Computed values

rhombohedral Al4Co5Mn [R-3m] was studied in r2SCAN meta-GGA (remark: the magnetic order is undecided), where its maximum atomic magnetic moment μ_max equals 3.23 Bohr magnetons, its magnetization equals 0.00 T, its unsigned degree of spin polarisation at E_F equals 0.00 % and its min(E_non-FM) − E_FM equals -3 meV per magnetic atom.
SrCo2(AsO4)2 [P-1] was studied in r²SCAN+U, where its maximum atomic magnetic moment μ_max equals 2.58 Bohr magnetons, its magnetization equals 0.00 T and its min(E_non-FM) − E_FM equals -5 meV per magnetic atom.
orthorhombic LaNi4Pt [Cmmm] was studied in r²SCAN+rVV10, where its maximum atomic magnetic moment μ_max equals 0.56 Bohr magnetons, its magnetization equals 0.23 T, its unsigned degree of spin polarisation at E_F equals 54 % and its min(E_non-FM) − E_FM equals 24 meV per magnetic atom.
Within HSE06 hybrid DFT, tetragonal FeO6SbTi [P4_2nm] is found to have a maximum atomic magnetic moment μ_max of 4.08 Bohr magnetons, a magnetization of 0.00 T and a min(E_non-FM) − E_FM of -8 meV per magnetic atom.
V6MnGe [Pmna] was studied in r2SCAN meta-GGA, where its maximum atomic magnetic moment μ_max equals 2.27 Bohr magnetons, its magnetization equals 0.03 T, its unsigned degree of spin polarisation at E_F equals 28 % and its min(E_non-FM) − E_FM equals 21 meV per magnetic atom.
rhombohedral AgAl15Mg8O32 [R-3m] was studied in r2SCAN meta-GGA (remark: the magnetic order is undecided), where its maximum atomic magnetic moment μ_max equals 0.76 Bohr magnetons, its magnetization equals 0.04 T and its min(E_non-FM) − E_FM equals 0.0 meV per magnetic atom.
Within r2SCAN meta-GGA, monoclinic Al24CrGa7N32 [Cm] (remark: the magnetic order is undecided) is found to have a maximum atomic magnetic moment μ_max of 2.28 Bohr magnetons, a magnetization of 0.05 T and a min(E_non-FM) − E_FM of 0.0 meV per magnetic atom.
Cu2MnSiSe4 [Pmn21] was studied in r²SCAN+rVV10, where its maximum atomic magnetic moment μ_max equals 4.25 Bohr magnetons, its magnetization equals 0.00 T and its min(E_non-FM) − E_FM equals -6 meV per magnetic atom.
monoclinic O3V2 [C2/c] was studied in r²SCAN+U+rVV10 (remark: the magnetic order is undecided), where its maximum atomic magnetic moment μ_max equals 1.45 Bohr magnetons and its magnetization equals 0.00 T. Measurements on O3V2 (C2/c) find an ordered moment of 1.2 μB (monoclinic, for V, neutron diffraction).
Within r2SCAN meta-GGA, U2RuC2 [I4/mmm] is found to have a maximum atomic magnetic moment μ_max of 0.88 Bohr magnetons, a magnetization of 0.00 T and an unsigned degree of spin polarisation at E_F of 0.00 %.
Within r²SCAN+rVV10, monoclinic Se8V5 [C2/m] is found to have a maximum atomic magnetic moment μ_max of 1.86 Bohr magnetons, a magnetization of 0.41 T, an unsigned degree of spin polarisation at E_F of 100 % and a min(E_non-FM) − E_FM of 12 meV per magnetic atom.
Co8GaO4(PO4)3F4 [P1] was studied in r²SCAN+U, where its maximum atomic magnetic moment μ_max equals 2.91 Bohr magnetons, its magnetization equals 0.00 T and its min(E_non-FM) − E_FM equals -27 meV per magnetic atom.
Within r2SCAN meta-GGA, FeCoSi2 [P21] is found to have a maximum atomic magnetic moment μ_max of 0.73 Bohr magnetons, a magnetization of 0.29 T, an unsigned degree of spin polarisation at E_F of 43 % and a min(E_non-FM) − E_FM of 24 meV per magnetic atom.
Within r2SCAN meta-GGA, trigonal CoLi2O2 [P-3m1] is found to have a maximum atomic magnetic moment μ_max of 2.58 Bohr magnetons, a magnetization of 0.00 T and a min(E_non-FM) − E_FM of -1 meV per magnetic atom.
Within r2SCAN meta-GGA, monoclinic Ni2O7V2 [P2_1/c] is found to have a maximum atomic magnetic moment μ_max of 1.61 Bohr magnetons, a magnetization of 0.00 T and a min(E_non-FM) − E_FM of -6 meV per magnetic atom.
orthorhombic GaIr3O8 [Immm] was studied in r2SCAN meta-GGA, where its maximum atomic magnetic moment μ_max equals 0.30 Bohr magnetons, its magnetization equals 0.00 T, its unsigned degree of spin polarisation at E_F equals 0.00 % and its min(E_non-FM) − E_FM equals -9 meV per magnetic atom.
monoclinic CrO32Y15 [Cm] was studied in r2SCAN meta-GGA (remark: the magnetic order is undecided), where its maximum atomic magnetic moment μ_max equals 2.47 Bohr magnetons, its magnetization equals 0.06 T and its min(E_non-FM) − E_FM equals 0.0 meV per magnetic atom.
Within r2SCAN meta-GGA, orthorhombic Co2CuO4 [Imma] is found to have a maximum atomic magnetic moment μ_max of 2.35 Bohr magnetons, a magnetization of 0.00 T and a min(E_non-FM) − E_FM of -55 meV per magnetic atom.
monoclinic ordered Sr0.25Ca0.75NiS2O8 [C2] was studied in HSEsol (remark: the magnetic order is undecided), where its maximum atomic magnetic moment μ_max equals 1.73 Bohr magnetons, its magnetization equals 0.00 T and its min(E_non-FM) − E_FM equals -2 meV per magnetic atom.
tetragonal Al4Co5Tc [P4/mmm] was studied in r2SCAN meta-GGA (remark: the magnetic order is undecided), where its maximum atomic magnetic moment μ_max equals 1.52 Bohr magnetons, its magnetization equals 0.42 T, its unsigned degree of spin polarisation at E_F equals 19 % and its min(E_non-FM) − E_FM equals 0.0 meV per magnetic atom.
pyrochlore In2Ir2O7 was studied in r2SCAN meta-GGA, where its maximum atomic magnetic moment μ_max equals 0.47 Bohr magnetons, its magnetization equals 0.19 T, its unsigned degree of spin polarisation at E_F equals 100 % and its min(E_non-FM) − E_FM equals 21 meV per magnetic atom.
Within r2SCAN meta-GGA, FeSiB [Cmcm] is found to have a maximum atomic magnetic moment μ_max of 2.49 Bohr magnetons, a magnetization of 0.97 T, an unsigned degree of spin polarisation at E_F of 29 % and a min(E_non-FM) − E_FM of 85 meV per magnetic atom.
Within r²SCAN+U+rVV10, tetragonal ClFeMoO4 [P4/nmm] is found to have a maximum atomic magnetic moment μ_max of 3.93 Bohr magnetons, a magnetization of 0.00 T and a min(E_non-FM) − E_FM of -38 meV per magnetic atom.
Within HSEsol, Ti4V7MoO28 [P1] is found to have a maximum atomic magnetic moment μ_max of 0.63 Bohr magnetons and a magnetization of 0.02 T.